Simulation summary

## SiC (space group P-6m2)
rSCAN results
remark: doubtful: it includes the strain energy of another functional's geometry
ΔE (vs. R3m phase): 1474 meV atom⁻¹